At the RPBE level, Cr at the (10-11)[1-210] symmetric tilt grain boundary of hcp Ru (solute coverage of one atom per 0.66 nm²) (remark: the same calculation in r2SCAN missed its lab check) shows a segregation energy at the most stable site, relative to a substitutional site in bulk Ru (negative = favorable segregation) of -0.27 eV. At the PBEsol on HSE06 geometries level, Y on Zr's site next to a vacancy of O in ZrSiO4 [I41/amd] (charge 0, spin 1/2, about Cs symmetry, nucleus: Zr with 8 O at 2.11 to 2.28 Å, 3.66 Å from the atom with the most spin) (remark: this charge is never the stable one; the isotropic part is numerically unsure by about 3 MHz; the isotropic part lacks core polarization) shows a ⁹¹Zr isotropic hyperfine coupling constant of -17.1 MHz. According to r2SCAN on HSE06 geometries, the (Sn_{Hf}–N_{i}) defect complex in monoclinic HfO2 (charge +2, spin 1/2, about C1 symmetry, nucleus: O with 1 N at 1.34 Å and 2 Hf at 2.19 to 2.26 Å, 1.34 Å from the atom with the most spin) (remark: in a test radical the isotropic part was over 25% off the all-electron value) has a ¹⁷O hyperfine coupling (Axx + Ayy + Azz)/3 of -26.5 MHz and a ¹⁷O anisotropic HFCC A_aniso (A∥ = A_iso + 2A_aniso) of -27.9 MHz. At the r2SCAN on HSE06 geometries level, the (Ti_{Hf}–Va_{Hf}) defect complex in HfSiO4 [I41/amd] (charge -1, spin 1/2, about C1 symmetry, nucleus: O with 1 Si at 1.63 Å and 2 Hf at 2.11 to 2.33 Å, 2.69 Å from the atom with the most spin) (remark: this charge is never the stable one; in a test radical the isotropic part was over 25% off the all-electron value) shows a ¹⁷O hyperfine coupling (Axx + Ayy + Azz)/3 of -10.4 MHz and a ¹⁷O anisotropic HFCC A_aniso (A∥ = A_iso + 2A_aniso) of -8.88 MHz. At the RPBE//r2SCAN+rVV10 level, the etch step (*Ge)Ge(OH)3 + H2O(g) + NH3(g) → *GeH + Ge(OH)4(g) + NH3(g) (H2O breaking the last Ge-Ge back bond, with NH3 as the proton's relay; once the site has reacted with 2 H2O) on Ge(100)-(2×1), with one H on each dimer atom (1.28 nm² cell) (remark: not checked against measurements) shows a co-adsorption energy of the two reactant molecules (negative if bound) of -0.47 eV. At the level of a collision-limit estimate on r2SCAN-D4//PBE0-D3(BJ), the gas-phase reaction Ru(Me-amd)3 → Ru(Me-amd)2 + Me-amd (Me-amd: N,N'-dimethylacetamidinato) (remark: not checked against measurements) shows a log₁₀ of the upper-bound high-pressure-limit rate coefficient in s⁻¹ at 200 °C of -8.9, a log₁₀ of the upper-bound high-pressure-limit rate coefficient in s⁻¹ at 300 °C of -3.6 and a log₁₀ of the upper-bound high-pressure-limit rate coefficient in s⁻¹ at 400 °C of 0.2. At the LAK on r2SCAN geometries level, an O atom (of a hydroxyl; neighbours Zn at 1.93 Å (which has 6 O), Zn at 2.02 Å (5 O); H at 0.967 Å; 0.97 Å from the defect) at interstitial H (charge -1; as a hydroxyl; nearest metals Zn at 2.3 Å, Zn at 2.4 Å, Zn at 2.6 Å, Ga at 2.8 Å and Ga at 3.5 Å) in amorphous In-Ga-Zn oxide (In:Ga:Zn = 1:2:1) (remark: such values missed their lab check; a learned potential made the glass; metals trap two of the electrons, and in HSE06 such forms are almost never as stable as charge +1; includes a lasting rearrangement of the glass) shows a ¹⁷O NMR quadrupolar coupling parameter C_Q of -7.79 MHz and an electric field gradient asymmetry parameter of 0.62. According to DFT-PBEsol, F on O's site next to a vacancy of O in rhombohedral LaAlO3 [R-3c] (in the lowest form on its migration path) (remark: rough, as the host's stress is far from linear; the pair may not be bound; a rival form or path lies close; not checked against measurements) has a trace of the relaxation volume tensor for q = +3, EF at the VBM of 2.0 Å3 and a charge-state +3 relaxation volume, Fermi level pinned to the conduction band edge of -1.5 Å3. At the HSE06 on r2SCAN geometries level, an O atom (bonded to 3 In and 1 Ga; 2.74 Å from the defect) at an O vacancy holding one H (charge +1; as H on metal; the missing O was bonded to 4 In; nearest metals In at 2.0 Å, In at 2.2 Å, In at 2.3 Å, In at 2.6 Å and In at 3.6 Å) in amorphous In-Ga-O with In:Ga = 2:1 (remark: such values missed their lab check; a learned potential made the glass) shows a ¹⁷O NMR quadrupolar coupling parameter C_Q of 3.15 MHz. At the TASK level, a Si vacancy near the SiO2/Si0.75Ge0.25(001) interface (Si0.75Ge0.25 strained to Si) (d_int = 0.9 Å in Si0.75Ge0.25 (interface #1), 1NN shell: 2 O, 2 Si) (remark: one site in one model; one charge is only metastable; the defect moves or rebonds away from this site; includes a wider rearrangement of the stack; its rebonding leaves an atom further out short of a bond; the same calculation in HSE06 missed its lab check) shows an E(-1/-2) − EV, with EV of Si0.75Ge0.25 of 1.21 eV. At the r2SCAN+rVV10 level, the reaction GeH4(g) → GeH3* + H* (dissociative adsorption; GeH3 goes to the N atom and H to the In atom) at two top atoms that face each other across a trough (bare In and bare N) on adsorbate-free InN(10-10) (in-plane supercell area 1.61 nm²) shows a QTAIM (Bader) charge of the reacting In atom at the transition state of 1.46 e, a QTAIM (Bader) charge of the reacting N atom at the transition state of -1.46 e, a QTAIM (Bader) charge of the reacting Ge atom at the transition state of 1.46 e and a QTAIM (Bader) charge of the reacting H atom at the transition state of -0.42 e. At the rev-vdW-DF2//r2SCAN+rVV10 level, the reaction Ga(CH3)2* → GaCH3* + CH3(g) (desorption of a radical) at a surface P atom on otherwise clean GaP(110) surface (in-plane supercell area 1.25 nm²) (remark: not checked against measurements) shows a desorption energy of 2.60 eV. According to DFT-r2SCAN, the Tc_{Zr} defect in monoclinic ZrO2 [P21/c] (charge +3, atom: Zr with 7 O at 2.04 to 2.34 Å, 4.0 Å from the defect) has a ground-state Bader charge of Zr of 2.67 e and a shift in the QTAIM atomic charge of Zr from its value in the defect-free crystal of 0.01 e. According to RPBE-D3//r2SCAN+rVV10, SiMe2(NMe2)2 adsorbed on bare InP(110) (adsorbed as the whole molecule, 0.68 per square nanometre) (remark: the same calculation in r2SCAN+rVV10 missed its lab check) has an electronic adsorption energy ΔE_ads, exothermic negative of -0.95 eV. At the DFT-HSE06 level, an N dangling bond (backed by three Ga) with added F near the interface of SiO2 on the polar faces of Al0.25Ga0.75N (1.1 Å into the Al0.25Ga0.75N from interface 2, the N face, (000-1), of Al0.25Ga0.75N against SiO2) (remark: one site in one model; the site was built around H, so may be tight; a lower structure may be missing; the passivant doesn't stay bonded at the defect; the defect moves or rebonds away from this site; not checked against measurements) shows an energy gain on capture of a free F atom (positive if bound) without change of the charge state -1 of 1.39 eV and an E_bind(F) (isolated-atom reference, exothermic positive, EF = E_CBM of Al0.25Ga0.75N) of 2.59 eV. At the ωB97X-D3(BJ) level, the gas-phase protolysis RhF6 + CH3SH → Rh(CH3S)F5 + HF shows a length of the reacting Rh–F bond in the first reactant of 1.81 Å, a Mayer bond order of the first reactant's reacting rhodium–fluorine bond of 0.90, an atomic charge of Rh in the first reactant from Hirshfeld population analysis of 1.05 e, a length of the reacting H–S bond in the second reactant of 1.34 Å and a Mayer bond order (MBO) of the reactive H–S bond in the second reactant of 0.98. According to DD-RSH-CAM, the Ta_{i} defect in ordered In0.25Al0.75P [P-43m] (atomically ordered alloy) (remark: a lower state may be missing; this method missed its lab check on levels) has a ZPL for capture of a valence-band hole (initial charge state +1) of 1.38 eV, a reorganization energy for hole capture by the q = +1 defect of 0.16 eV, a mean phonon energy of the q → q + 1 hole-capture transition with q = +1 of 39 meV, a Huang–Rhys factor S (lower bound, hole capture, q = +1) of 4.1, a classical hole capture barrier from the configuration coordinate diagram (initial charge +1) of 2.33 eV and a vertical emission energy for radiative hole capture by the +1 state of 1.22 eV. According to DFT-PBEsol, polar orthorhombic (Pca21) ZrO2 with In on 6.25% of the cation sites and compensating vacancies on 1.56% of the O sites ((111) film at -2% biaxial strain, one quasi-random Zr30In2O63 cell, uniform polarization reversal with oxygen crossing the cation planes, through Pbcm) (remark: not checked against measurements) has an energy barrier for polarization reversal of 131.8 meV per formula unit, an energy difference between the reversed and initial states at fixed dopant positions of 8.0 meV per formula unit and a c-axis spontaneous polarization, half the polarization change on switching of 66.2 μC cm⁻². According to HSE06 ΔSCF, an In atom (bonded to 6 O at 2.09 to 2.38 Å; 2.3 Å from the defect's centre; 2.8 Å into the amorphous InGa3Zn2O8 from the interface) at interstitial H (charge +1; 0.9 Å into the amorphous InGa3Zn2O8 from the interface) in a stack of a-HfO2/a-InGa3Zn2O8 stack (remark: atoms' shifts narrowly missed their lab check; one small model of the interface) has a XPS binding-energy shift of In 3d from the same atom's defect-free value of 0.47 eV. According to r2SCAN+rVV10//rev-vdW-DF2, the surface reaction CH2CCHC_ads → CH2C_ads + CHC_ads on Ni2Al3(10-11), Al termination (remark: not checked against measurements) has a reaction energy with each species adsorbed separately of 0.05 eV. At the harmonic transition-state theory on r2SCAN+rVV10//rev-vdW-DF2 level, the surface reaction Ir(hfac)(CO)2* -> Ir(hfac)(CO)* + CO* over the (111) facet of Ir precovered with 11.2 Al per nm² (1.61 nm² cell, hfac: hexafluoroacetylacetonate) (remark: the same calculation in rev-vdW-DF2 missed its lab check on clean surfaces' barriers; the surface itself rearranges; the search may have missed a lower arrangement of the layer; may be too fast, as any rise to the separated fragments isn't counted) shows a log₁₀ of the surface reaction probability per collision from the gas phase at 300 °C of 0.0. According to rev-vdW-DF2, adsorbed CHCCHCHCC on Rh(100) has a net atoms-in-molecules (AIM) charge of the adsorbate of -0.87 e, a ΔWF on adsorption, 1.16 nm² per adsorbate of -0.49 eV and an upper end of the adsorbate's harmonic vibrational spectrum of 3031 cm-1. According to HSE06 on r2SCAN geometries, an O atom (bonded to 1 In, 1 Ga and 1 Zn; 2.80 Å from the defect) at interstitial H (charge -1; as H on metal; nearest metals In at 1.8 Å, Ga at 2.2 Å, Zn at 2.6 Å, Zn at 2.7 Å and Ga at 2.9 Å) in amorphous multicomponent oxide with In, Ga and Zn cations in a mole ratio of 5:1:6 (remark: such values missed their lab check; a learned potential made the glass; usually not the lowest form at this charge; the sign means little, as η is near 1) has a ¹⁷O NMR quadrupolar coupling parameter C_Q of -5.09 MHz. According to r2SCAN+rVV10, the reaction SiH(NMe2)3 → SiH(NMe2)2* + NMe2* (dissociative adsorption) on bare β-Si3N4(0001) (A_cell = 1.50 nm²) has a length of the new Si-N bond in the product (shorter of two) of 1.72 Å and a length of the new Si-N bond in the product (longer of two) of 1.83 Å.